r2SCAN+rVV10 predicts that Sc2BiO (P4/nmm, tetragonal) has a density of 7.05 g/cm³, an energy above competing phases of 41 meV/atom, a cohesive energy of 5.51 eV/atom and a states at Fermi level of 0.45 per eV per atom.
HSE06 hybrid DFT gives NdFeO3 (Pnma) (remark: 4f moments left out) a largest atomic moment of 3.98 μB, a magnetisation of 0.00 T and a lead of parallel spins over the best other order of -205 meV per magnetic atom. As measured, it has an ordered moment of 4.57 μB (for Fe, 43 K) and a saturation magnetisation of 0.006195 T (weak ferromagnetism of canted antiferromagnet).